Zn2SnSiP4 (I-4) by r²SCAN+D3(BJ)-ATM → harmonic average of the effective mass of holes over crystal directions 0.256 m_0
KAuSe (Cmcm) by vdW-DF-C09 (remark: doubtful: it relaxed to a cell whose proportions differ from the given one's by over 8%) → harmonic average of the effective mass of holes over crystal directions 0.735 m_0
CsTl2NbSe4 (I-42m) by r2SCAN → harmonic average of the effective mass of holes over crystal directions 0.615 m_0
SbInSe3 (R3c) by PBEsol → harmonic average of the effective mass of holes over crystal directions 0.544 m_0, G_VRH 7.12 GPa, VRH Young's modulus 20.22 GPa, elastic stiffness coefficient c11 58.69 GPa, elastic stiffness coefficient c12 44.18 GPa
Rb4SiCN4 (C2/m) by PBEsol (remark: doubtful) → harmonic average of the effective mass of holes over crystal directions 3.208 m_0
ZnIn4As4S (R3m) by r²SCAN+rVV10 (remark: doubtful: the gap is so narrow that the bands may be inverted) → harmonic average of the effective mass of holes over crystal directions 0.066 m_0
ordered MgSe0.5Te0.5 (R-3m) by optB88-vdW → harmonic average of the effective mass of holes over crystal directions 0.310 m_0, G_VRH 38.48 GPa, VRH Young's modulus 93.59 GPa, elastic stiffness coefficient c11 104.7 GPa, elastic stiffness coefficient c12 29.51 GPa
Na2MnSnCl6 (R3) by PBEsol → harmonic average of the effective mass of holes over crystal directions 0.748 m_0, G_VRH 10.64 GPa, VRH Young's modulus 28.56 GPa, elastic stiffness coefficient c11 43.70 GPa, elastic stiffness coefficient c12 23.32 GPa, elastic stiffness coefficient c13 24.28 GPa